Simulation summary

rev-vdW-DF2 predicts that a single Cu dopant replacing a host atom 1.8 Å under the Rh(100) surface has a vertical offset of Cu above the highest atoms of the clean substrate of -1.89 Å, a Cu offset from the lattice site of 0.06 Å, a nearest-neighbor Cu–Rh distance of 2.64 Å, a Bader charge on Cu of 0.25 e and a largest host-lattice atomic displacement u_max of 0.04 Å.